First-principles data

Formula & Space group & Case & Functional & Remark & Result \\
\hline
Zr3AlS & Cmcm & neutral S interstitial, 30-atom cell & TASK & - & density of states N(E) averaged over approximately E$_{F}$ ± 0.4 eV 0.465 states/eV per atom \\
CuSnSb2 & I-42d & (110) surface, 4.3 Å film & DFT (r2SCAN) & doubtful & density of states N(E) averaged over approximately E$_{F}$ ± 0.2 eV 0.661 states/eV per atom \\
Al$_{3}$Co$_{2}$Pt & - & slab cut parallel to the (110) plane, film thickness ~8 Å, plane indexed on the ordered lattice, Ru replacing the outermost Al atoms & hybrid DFT (HSE06) & - & calculated bandgap 0.00 eV \\
Ge$_{2}$MgRu$_{2}$ & P4/mbm & - & r²SCAN+rVV10 & - & density of states N(E) averaged over approximately E$_{F}$ ± 0.4 eV 0.351 states/eV per atom \\
PS$_{3}$Tl & Immm & (110)-oriented surface, 20.5 Å thick & HISS & doubtful: the k-points may have missed a band edge, or a crossing of bands & calculated bandgap 3.39 eV \\
Pb8S5Se3 & P-1 & - & hybrid DFT (HSE06) & - & calculated largest gap near E$_{F}$ 0.837 eV; calculated HOMO-LUMO gap 0.837 eV \\
FrVTe2 & C2/c & (001) surface, 5.6 Å film & HISS & - & maximum site-projected spin moment 2.286 μB \\
Ag$_{12}$GaSn$_{3}$ & P4/mmm & neutral silver antisite on the tin site (site 1 of 2), vs. pure elements, 32 atoms/cell & r²SCAN+SOC & doubtful: it includes the strain energy of another functional's geometry & formation energy E$_{f}$ -0.09 eV \\